| compound | case | functional | remark | result |
|---|---|---|---|---|
| Nb substituting for Hf in amorphous Hf41Si11N48 | sample mean, one value per site | RPBE on r²SCAN geometries | not checked against measurements; a learned potential made the glass | energy of substitution with Nb and Hf chemical potentials taken from the bulk elements 1.28 eV |
| H in place of one Rh atom 4.5 Å below the stepped Rh(211) surface | H sits at the side of the vacancy, whose formation is included | BEEF-vdW on rescaled rev-vdW-DF2 geometries | the same calculation in rev-vdW-DF2 missed its lab check on pure metals | defect formation energy of substitutional H at Rh site, referenced to gaseous ½ H2 and elemental solid Rh 1.88 eV |
| Mg substituting for one Si atom in the top layer of Si/Ti-terminated TiSi(210) | b shortest, a longest axis (b < c < a) | r²SCAN+rVV10 on rescaled rev-vdW-DF2 geometries | the same calculation in rev-vdW-DF2 missed its lab check on pure metals | substitution energy of Mg for Si relative to bulk Mg and bulk Si 2.22 eV; segregation energy E_seg with respect to the same type of site at a depth of 5.0 Å (negative if this site is favoured) -0.57 eV |
| single Hf-for-Si substitution 0.5 Å deep in the Si/Ti-terminated C54-TiSi2(131) slab | indexed with a < b < c, Hf off-site after relaxation | rev-vdW-DF2 | this method missed its lab check on pure metals | substitution energy of Hf for Si relative to bulk Hf and bulk Si 0.05 eV; segregation energy E_seg with respect to the same type of site at a depth of 4.6 Å (negative if this site is favoured) -1.15 eV |
| Zn substituting for Zr in amorphous ZrB2 | sample mean, one value per site | RPBE on r²SCAN geometries | not checked against measurements; a learned potential made the glass | energy of substitution with Zn and Zr chemical potentials taken from the bulk elements 2.52 eV |
| La substituting for W in amorphous Ru46W28N26 | sample mean, one value per site | r2SCAN | not checked against measurements; a learned potential made the glass; only 2 sites gave a value | energy of substitution with La and W chemical potentials taken from the bulk elements -0.15 eV |
| zirconium incorporated at one Si lattice site 0.5 Å beneath the Si-terminated (112) surface of WSi2 (tetragonal) | Zr moves off-site on relaxation | RPBE on rescaled rev-vdW-DF2 geometries | the same calculation in rev-vdW-DF2 missed its lab check on pure metals | substitution energy of Zr for Si relative to bulk Zr and bulk Si -0.27 eV; segregation energy E_seg with respect to the same type of site at a depth of 4.4 Å (negative if this site is favoured) -1.68 eV |
| single Br-for-Mo substitution 1.2 Å deep in the Si-terminated (10-11) slab of hexagonal MoSi2 | Br moves off-site on relaxation | BEEF-vdW on rescaled rev-vdW-DF2 geometries | the same calculation in rev-vdW-DF2 missed its lab check on pure metals; metastable, as the impurity lies lower away from the site | E_f(Br_Mo) vs. HBr(g) − 0.5 H2(g) and solid Mo 1.39 eV |
| Pd substituting for W in amorphous Ni55W45 | sample mean, one value per site | RPBE on r²SCAN geometries | not checked against measurements; a learned potential made the glass; only 1 site gave a value | energy of substitution with Pd and W chemical potentials taken from the bulk elements 0.28 eV |
| substitutional Ti on the Ta site 3.7 Å below the N-terminated ε-TaN(10-11) surface | - | RPBE on rescaled rev-vdW-DF2 geometries | the same calculation in rev-vdW-DF2 missed its lab check on pure metals | substitution energy of Ti for Ta relative to bulk Ti and bulk Ta -0.99 eV |
| one Rh atom in Ru(10-11) (substitutional site, top surface layer) | - | r²SCAN+rVV10 on rescaled rev-vdW-DF2 geometries | the same calculation in rev-vdW-DF2 missed its lab check on pure metals | substitution energy of Rh for Ru relative to bulk Rh and bulk Ru -0.44 eV; segregation energy E_seg with respect to the same type of site at a depth of 4.4 Å (negative if this site is favoured) -0.42 eV |
| Hf in place of one Ru atom in the top plane of the Al/Ru-terminated RuAl(110) surface | - | RPBE on rescaled rev-vdW-DF2 geometries | the same calculation in rev-vdW-DF2 missed its lab check on pure metals | substitution energy of Hf for Ru relative to bulk Hf and bulk Ru -0.55 eV; segregation energy E_seg with respect to the same type of site at a depth of 4.2 Å (negative if this site is favoured) -0.77 eV |
| one Sc atom replacing one Si atom 5.6 Å under the Si-terminated (021) face of ZrSi2 | axes c < a < b, Sc relaxes off the site | r²SCAN+rVV10 on rescaled rev-vdW-DF2 geometries | the same calculation in rev-vdW-DF2 missed its lab check on pure metals | substitution energy of Sc for Si relative to bulk Sc and bulk Si 1.22 eV |